crystal & space group & theory & result \\
\hline
CaRuB & P$\bar{6}$m2, No. 187 & r²SCAN & 4d-projected electron count per Ru site in the occupied bands 7.6; centroid of the occupied Ru 4d PDOS (E$_{F}$ = 0) -2.28 eV; 2p-projected electron count per B site in the occupied bands 2.5; centroid of the occupied B 2p PDOS (E$_{F}$ = 0) -3.07 eV \\
BaPd4CuSb2 & R-3m & r²SCAN & 5p-projected electron count per Ba site in the occupied bands 6.0; centroid of the occupied Ba 5p PDOS (E$_{F}$ = 0) -13.63 eV; 4d-projected electron count per Pd site in the occupied bands 9.4; centroid of the occupied Pd 4d PDOS (E$_{F}$ = 0) -3.07 eV; 3d-projected electron count per Cu site in the occupied bands 9.8; centroid of the occupied Cu 3d PDOS (E$_{F}$ = 0) -2.21 eV \\
TiPdCd & P4/nmm, No. 129 & r²SCAN & 3d-projected electron count per Ti site in the occupied bands 2.9; centroid of the occupied Ti 3d PDOS (E$_{F}$ = 0) -1.46 eV; 4d-projected electron count per Pd site in the occupied bands 9.4; centroid of the occupied Pd 4d PDOS (E$_{F}$ = 0) -3.57 eV; 4d-projected electron count per Cd site in the occupied bands 10; centroid of the occupied Cd 4d PDOS (E$_{F}$ = 0) -9.33 eV \\
Rb2PbCr2O8 & R-3m & r²SCAN & 4p-projected electron count per Rb site in the occupied bands 6.0; rubidium 4p band centre (filled states only, valence band top at zero) -8.44 eV; 6s-projected electron count per Pb site in the occupied bands 1.9; lead 6s band centre (filled states only, valence band top at zero) -5.21 eV; 6p-projected electron count per Pb site in the occupied bands 0.7; lead 6p band centre (filled states only, valence band top at zero) -3.18 eV \\
Y$_{4}$CBiSb & Cmcm, No. 63 & r2SCAN+rVV10 & 4d-projected electron count per Y site in the occupied bands 2.0; 2p-projected electron count per C site in the occupied bands 3.3; centroid of the occupied C 2p PDOS (E$_{F}$ = 0) -2.73 eV; 6s-projected electron count per Bi site in the occupied bands 1.6; centroid of the occupied Bi 6s PDOS (E$_{F}$ = 0) -11.69 eV; 6p-projected electron count per Bi site in the occupied bands 3.8 \\
Rb$_{2}$TlAlF$_{6}$ & Fm$\bar{3}$m, No. 225 & r²SCAN & 3p-projected electron count per Al site in the occupied bands 0.5; aluminum 3p band centre (filled states only, valence band top at zero) -3.96 eV; 2p-projected electron count per F site in the occupied bands 5.7; fluorine 2p band centre (filled states only, valence band top at zero) -2.75 eV \\
KAg$_{2}$RuBr$_{8}$ & P$\bar{1}$, No. 2 & r2SCAN+rVV10 & 4p-projected electron count per Br site in the occupied bands 5.3; centroid of the occupied Br 4p PDOS (E$_{F}$ = 0) -2.45 eV \\
C$_{13}$H$_{15}$BrO$_{3}$ & P2$_{1}$, No. 4 & r2SCAN+rVV10 & 4p-projected electron count per Br site in the occupied bands 5.0; bromine 4p band centre (filled states only, valence band top at zero) -2.91 eV \\
GeIrTe & P2$_{1}$, No. 4 & r²SCAN & 5s-projected electron count per Te site in the occupied bands 1.8; tellurium 5s band centre (filled states only, valence band top at zero) -12.00 eV; 5p-projected electron count per Te site in the occupied bands 4.0; tellurium 5p band centre (filled states only, valence band top at zero) -3.92 eV \\
FeSiP$_{6}$ & C2/m, No. 12 & r²SCAN & 3d-projected electron count per Fe site in the occupied bands 7.1; centroid of the occupied Fe 3d PDOS (E$_{F}$ = 0) -2.24 eV; 3p-projected electron count per Si site in the occupied bands 2.6; centroid of the occupied Si 3p PDOS (E$_{F}$ = 0) -6.40 eV; 3p-projected electron count per P site in the occupied bands 3.4; centroid of the occupied P 3p PDOS (E$_{F}$ = 0) -4.95 eV \\
CsLiAmO$_{3}$ & Cmcm, No. 63 & r²SCAN & 2p-projected electron count per O site in the occupied bands 4.9; centroid of the occupied O 2p PDOS (E$_{F}$ = 0) -3.32 eV \\
K$_{2}$Sc$_{2}$Bi$_{2}$Se & I4/mmm, No. 139 & r2SCAN+rVV10 & 3p-projected electron count per K site in the occupied bands 6.0; centroid of the occupied K 3p PDOS (E$_{F}$ = 0) -15.06 eV; 3d-projected electron count per Sc site in the occupied bands 1.8; centroid of the occupied Sc 3d PDOS (E$_{F}$ = 0) -2.54 eV; 6s-projected electron count per Bi site in the occupied bands 1.8; centroid of the occupied Bi 6s PDOS (E$_{F}$ = 0) -10.31 eV \\
Y$_{6}$Al$_{2}$Sb & Immm, No. 71 & r²SCAN & 4d-projected electron count per Y site in the occupied bands 2.0; centroid of the occupied Y 4d PDOS (E$_{F}$ = 0) -1.33 eV; 3p-projected electron count per Al site in the occupied bands 2.5; centroid of the occupied Al 3p PDOS (E$_{F}$ = 0) -1.68 eV; 5s-projected electron count per Sb site in the occupied bands 1.5; centroid of the occupied Sb 5s PDOS (E$_{F}$ = 0) -9.84 eV \\
Mn$_{6}$Co$_{5}$Ga & Cmmm, No. 65 & r²SCAN & 4p-projected electron count per Ga site in the occupied bands 2.9; centroid of the occupied Ga 4p PDOS (E$_{F}$ = 0) -3.40 eV \\
CuC$_{4}$N$_{10}$H$_{10}$Br$_{2}$ & P$\bar{1}$, No. 2 & r2SCAN+rVV10 & 3d-projected electron count per Cu site in the occupied bands 9.4; copper 3d band centre (filled states only, valence band top at zero) -2.23 eV; 2p-projected electron count per C site in the occupied bands 2.6; carbon 2p band centre (filled states only, valence band top at zero) -5.93 eV; 2p-projected electron count per N site in the occupied bands 3.4; nitrogen 2p band centre (filled states only, valence band top at zero) -5.45 eV \\
CsEu(BH$_{4}$)$_{3}$ & P2$_{1}$2$_{1}$2, No. 18 & r²SCAN & 5p-projected electron count per Cs site in the occupied bands 6.0; cesium 5p band centre (filled states only, valence band top at zero) -10.05 eV; 5d-projected electron count per Eu site in the occupied bands 1.0; europium 5d band centre (filled states only, valence band top at zero) -6.68 eV; 4f-projected electron count per Eu site in the occupied bands 7.0; europium 4f band centre (filled states only, valence band top at zero) -0.06 eV \\